DFT results

La2Mg3Ag4 (space group Cmce) by DFT (r2SCAN) => spectral extent of optical hyperbolicity 0.00 eV, ⟨ε$_{2}$^inter⟩ (800–2500 nm) 51
In$_{5}$PtSc (space group P4/mmm) by DFT (r2SCAN) => spectral extent of optical hyperbolicity 0.00 eV, ⟨ε$_{2}$^inter⟩ (800–2500 nm) 32
Ti8C3N (space group P63mc) by DFT (r2SCAN) => spectral extent of optical hyperbolicity 0.00 eV, ⟨ε$_{2}$^inter⟩ (800–2500 nm) 38
Tl$_{3}$AgBa$_{2}$ (space group Cm) by DFT (r2SCAN) => spectral extent of optical hyperbolicity 0.00 eV, ⟨ε$_{2}$^inter⟩ (800–2500 nm) 32
Sn$_{6}$Ni$_{5}$Mg$_{4}$ (space group R3m) by DFT (r2SCAN) => spectral extent of optical hyperbolicity 0.00 eV, ⟨ε$_{2}$^inter⟩ (800–2500 nm) 18
AuRuY$_{2}$ (space group P4/mmm) by DFT (r2SCAN) => spectral extent of optical hyperbolicity 0.00 eV, ⟨ε$_{2}$^inter⟩ (800–2500 nm) 24
WRh2Zn2 (space group Cmmm) by DFT (r2SCAN) => spectral extent of optical hyperbolicity 0.00 eV, ⟨ε$_{2}$^inter⟩ (800–2500 nm) 34
RhZr$_{4}$Si (space group P4/mcc) by DFT (r2SCAN) => spectral extent of optical hyperbolicity 0.00 eV, ⟨ε$_{2}$^inter⟩ (800–2500 nm) 48